With r2SCAN meta-GGA, we obtain for Hf3Ni2AuZn3 (P-62m) a reflectivity for light of wavelength 450 nm of 58 %, a reflectivity for light of wavelength 550 nm of 61 %, a reflectivity for light of wavelength 633 nm of 53 % and a reflectivity for light of wavelength 650 nm of 51 %.
Calculations on Sr3LaCo2Ta2O12 (Pm) with r2SCAN+U yield a dNN(Co–O) of 1.87 Å, a dNN(Ta–O) of 1.90 Å, a dNN(La–O) of 2.41 Å and a dNN(Sr–O) of 2.49 Å.
Calculations on K4Ba2GeP4 (Cc) with r2SCAN + SOC yield a spin splitting of the valence band of 7 meV, a spin-splitting coefficient αVB of 0.12 eV Å and a spin splitting of the conduction band of 0.00 meV.
With r2SCAN meta-GGA, we obtain for La2Ir5Si4 (Fmmm) a small-sphere absorption in water over the 400–700 nm range of 18 μm²/μm³ and a small-sphere absorption in water over the 700–1350 nm range of 4.6 μm²/μm³.
With r2SCAN meta-GGA, we obtain for Sr2CuAu3Ga4 (P-4m2) a number of electrons in occupied 3d states per Cu atom of 9.7, a band center ε_3d − EF of occupied Cu states of -3.03 eV, a number of electrons in occupied 5d states per Au atom of 9.6, a band center ε_5d − EF of occupied Au states of -5.17 eV, a number of electrons in occupied 4s states per Ga atom of 1.4 and a band center ε_4s − EF of occupied Ga states of -6.30 eV.
With r2SCAN meta-GGA, we obtain for Ca2Zn3Ga5 (Ibam) a ΔHf of -0.41 eV/atom.
With r2SCAN meta-GGA, we obtain for CaSbO(AsO4) (P212121) a number of electrons in occupied 5s states per Sb atom of 1.5, a band center ε_5s − E_VBM of occupied Sb states of -5.47 eV, a number of electrons in occupied 5p states per Sb atom of 1.5, a band center ε_5p − E_VBM of occupied Sb states of -3.33 eV, a number of electrons in occupied 4s states per As atom of 0.5 and a band center ε_4s − E_VBM of occupied As states of -9.15 eV.
With r2SCAN+rVV10, we obtain for C9H8ClN9O6 (P-1) a volume per atom of 10.4 Å^3/atom.
Calculations on Sc2CoZnC (P4/mmm) with r2SCAN meta-GGA yield a CIELAB lightness L* of 73, a redness (a*) of -3, a CIELAB b* (+ yellow, − blue) of -7 and a CIELAB chroma C* of 7.
With r2SCAN meta-GGA, we obtain for dicalcium germanate (Ca2GeO4) (Fddd) a bulk modulus B0 of 101 GPa.
Calculations on Fr2Hg3Sn2S8 (P-1) with r2SCAN+rVV10 yield a volume per atom of 29.5 Å^3/atom.
Calculations on Au4GeBi (F-43m) with r2SCAN meta-GGA yield a N(EF) including spin-orbit coupling of 0.43 per eV per atom.
Calculations on TlHoGeCl6 (P312) with r2SCAN+rVV10 yield a conduction-band density-of-states effective mass of 3.9 m0, an effective density of states in the conduction band at 300 K of 2e+20 cm^-3, a CB1–CB2 separation of 0.16 eV, a hole effective mass mh* of 2.1 m0, a valence band DOS mass of 2.0 m0 and an effective density of states in the valence band at 300 K of 7.1e+19 cm^-3.
Calculations on K3Hg2PtO6 (C2/m) with HSE06 hybrid DFT yield a theoretical Eg (one spin channel) of 2.63 eV.
With r2SCAN meta-GGA, we obtain for Hf9TiIn2 (P4/mmm) a small-sphere absorption in water over the 400–700 nm range of 16 μm²/μm³ and a small-sphere absorption in water over the 700–1350 nm range of 3.9 μm²/μm³.
With r2SCAN meta-GGA, we obtain for Lu6Zn23 (Fm-3m) an ε2 at 0.5 eV excluding the intraband (Drude) term of 64, an ε2 at 0.75 eV excluding the intraband (Drude) term of 50, an ε2 at 1 eV excluding the intraband (Drude) term of 50, an ε2 at 1.25 eV excluding the intraband (Drude) term of 45, an ε2 at 1.5 eV excluding the intraband (Drude) term of 41 and an ε2 at 2 eV excluding the intraband (Drude) term of 24.